Computed values

Task: estimate the PBE0-D3(BJ) on r²SCAN+rVV10 geometries result for one HF molecule in organosilicate glass (SiCOH) with CH2 as a quarter of its bridges (modelled as Si32C16O48H32) (at one cell's lowest site, centred 2.26 Å from the nearest atom of the undisturbed glass, closest contact H to O 1.65 Å) (remark: not checked against measurements; the glass is a bond-switching model).
Answer: insertion energy (from the gas phase, negative when bound) -0.54 eV

Task: estimate the LAK on r²SCAN geometries result for an O atom (neighbours Ga at 1.91 Å (which has 4 O), Ga at 1.92 Å (5 O), In at 2.18 Å (6 O); 3.41 Å from the defect) at an O vacancy (charge +2; the missing O was bonded to 4 In; nearest metals In at 2.0 Å, In at 2.2 Å, In at 2.5 Å, Ga at 3.2 Å and In at 3.5 Å) in non-crystalline In-Ga oxide of metal composition In:Ga = 1:2 (remark: such values missed their lab check; a learned potential made the glass; includes a lasting rearrangement of the glass).
Answer: ¹⁷O quadrupole coupling C_Q (eQV_zz/h) 4.26 MHz and electric field gradient asymmetry parameter 0.47

Task: estimate the ωB97M-V/SMD//B3LYP-D4 result for the transition state in the aqueous cleavage of the Zr-N bond of Zr(OH)3-NH2 (a cluster model of the oxidised surface of a nitride of Zr) by water (3 further explicit waters, in pure water, hydrolysis; at this point: Zr-N breaks).
Answer: WBI of the Zr–N bond to the leaving group 0.09, intrinsic atomic orbital partial charge on the central zirconium atom 1.74 e and IAO-derived partial atomic charge on the N being displaced -0.84 e

Q: What does r²SCAN+rVV10 + transition-state theory with a kT/h prefactor give for an N DB with three Ga back bonds near the SiO2/Al0.25Ga0.75N interfaces on the polar faces (1.0 Å into the Al0.25Ga0.75N from interface 2, the N face, (000-1), of Al0.25Ga0.75N against SiO2, total charge 0, reaction: N• + H2 → N-H + H) (remark: one path at one site in one model; not checked against measurements)?
A: The log10 of the ZPE-corrected forward rate constant in s⁻¹ at 125 °C is 9.4, the log10 of the ZPE-corrected forward rate constant in s⁻¹ at 400 °C is 11.1, the base-10 logarithm of the reverse rate constant (s⁻¹) including zero-point energy at 125 °C is 2.7 and the base-10 logarithm of the reverse rate constant (s⁻¹) including zero-point energy at 400 °C is 7.1.

Q: What does transition-state theory on rev-vdW-DF2//r²SCAN+rVV10 give for the reaction Mo(NtBu)2(NMe2)2 → Mo(NtBu)(NMe2)2* + NtBu* (Mo(NtBu)2(NMe2)2 = bis(tert-butylimido)bis(dimethylamido)molybdenum) at a full inhibitor layer of aniline (bound by aniline → C6H6N* + ½ H2; 2.6 per nm²) on bare Mo(110) surface (at a gas pressure of 10 Pa, in a 1.54 nm² simulation cell) (remark: not checked against measurements; from a constrained structure, not a true saddle; its electronic state is in doubt; with estimated vibrations)?
A: The log10[k(250 °C)/s⁻¹] for the adsorbed precursor state reacting is -59.9.

Task: estimate the PBEsol + non-self-consistent spin-orbit coupling on rescaled r²SCAN geometries result for a self-supporting film (orientation (110), thickness 0.68 nm) of iridium (No. 225) (5 atomic planes, ordered array of 9.5 N adatoms per nm² on the upper surface, at 300 K, current flow in the [001] direction) (remark: not checked against measurements).
Answer: ballistic-limit G/W 6.88 G₀/nm, specific ballistic conductance G_b/A 0.786 ×10¹⁵ S/m², conductance per unit cross section relative to bulk in the ballistic limit 0.404 and σ/σ_bulk (same constant τ) 0.151

Q: What does ωB97M(2)//PBE0-D3(BJ) give for the gas-phase reaction Ta(NtBu)(NEtMe)3 + SiH4 → Ta(NtBu)H(NEtMe)2 + SiH3(NEtMe) (remark: not checked against measurements)?
A: The reaction enthalpy at 298 K is 52.2 kJ mol⁻¹.

Q: What does PBEsol at r²SCAN's lattice give for a Cl dopant on an O site next to a N dopant on an O site in α-aluminum(III) oxide (No. 167) (charge 0, C1 symmetry, local vibrational mode: the only one) (remark: its lab check passed, but had no case like this)?
A: The wave number within the harmonic approximation is 916 cm^-1.

Task: estimate the LAK on r²SCAN geometries result for an O atom (bonded to 3 In and 1 Ga; 2.95 Å from the defect) at an O vacancy (charge 0; the missing O was bonded to 1 In, 1 Ga and 1 Zn; nearest metals Zn at 1.3 Å, Ga at 2.0 Å, In at 2.4 Å, Ga at 3.2 Å and Ga at 3.5 Å) in a-InGaZnO4 cooled at a rate of 270 × 10¹² K/s (remark: such values missed their lab check; a learned potential made the glass).
Answer: ¹⁷O quadrupole coupling C_Q (eQV_zz/h) -2.03 MHz

Task: estimate the PBE0-D3(BJ)//ωB97X-D3(BJ) result for the gas-phase ion-pair formation e⁻ + MoO2Cl(OtBu) → MoOCl(OtBu)⁺ + O⁻ + e⁻ (remark: not checked against measurements).
Answer: reaction threshold energy from thermochemistry at 0 K 12.64 eV

Task: estimate the PBEsol ΔSCF on r²SCAN+rVV10 geometries result for a Cl atom (in Cl2HSi; bonded to Si; one of 2 alike) of the adsorbed product of the step O-H* + SiHCl3 → O-SiHCl2* + HCl on amorphous SiO2 surface with OH at an areal density of 4.1 nm⁻² (coverage = 0.69/nm2) (remark: its lab check passed, but had no case like this; one small patch, and a learned potential made the glass; the surface is metastable, as it has a lower form; the product may have lower forms).
Answer: Cl 2p3/2 XPS binding energy referred to the vacuum level of the surface before adsorption and calibrated to a single measured peak 206.10 eV

Task: estimate the a collision-limit estimate on r²SCAN-D4//PBE0-D3(BJ) result for the gas-phase reaction AlMeCl2(SMe2) → AlMeCl2 + Me2S (remark: not checked against measurements).
Answer: log10 of an upper bound on the high-pressure rate constant in s⁻¹ at 200 °C 6.4, log10 of an upper bound on the high-pressure rate constant in s⁻¹ at 300 °C 8.4 and log10 of an upper bound on the high-pressure rate constant in s⁻¹ at 400 °C 9.8